| formula | symmetry | system | functional | remark | result |
|---|---|---|---|---|---|
| ScHfPt6 | P4/mmm | - | r2SCAN+SOC | - | DOS within ~0.4 eV of E$_{F}$ 0.448 states/eV per atom |
| Pt$_{6}$CuIn | P4/mmm | neutral $\mathrm{Pt_{In}}$, calculated in a cell of 32 atoms | OFR2 | doubtful: the average over energy may be far from the value at the Fermi level itself, and can even change the other way | DOS within ~0.4 eV of E$_{F}$ 0.890 states/eV per atom |
| HfSi$_{2}$ | C2/c | $\mathrm{Ca_{Hf}}$, site fraction 1/10 | HSE06 | - | DOS within ~0.4 eV of E$_{F}$ 0.155 states/eV per atom |
| ZrCo4Au | F-43m | Pt substituting for Co, 1 in 16 | LDA | - | DOS within ~0.4 eV of E$_{F}$ 1.334 states/eV per atom; spin polarisation in the vicinity of the Fermi level -61.29 %; total spin moment m$_{s}$ of the cell 17.42 Bohr magnetons; largest local magnetic moment (spin contribution) 1.262 Bohr magnetons |
| Hf$_{4}$InN$_{3}$ | P6$_{3}$/mmc | - | LDA | - | DOS within ~0.4 eV of E$_{F}$ 0.248 states/eV per atom |
| NbMoS2Se2 | P-6m2 | neutral Se vacancy, 24-atom cell | r2SCAN+D3(BJ) | doubtful: the cells may differ in a second way, such as a distortion that only some of them made, so their differences needn't come from the stated change | DOS within ~0.4 eV of E$_{F}$ 0.453 states/eV per atom |
| ScZrRuGa | P4mm | - | PBEsol | - | DOS within ~0.4 eV of E$_{F}$ 0.414 states/eV per atom |
| Sc$_{3}$Cu$_{4}$Sn$_{2}$ | P31m | neutral $\mathrm{V_{Sc}}$, calculated in a cell of 27 atoms | r2SCAN+SOC | - | DOS within ~0.4 eV of E$_{F}$ 0.571 states/eV per atom |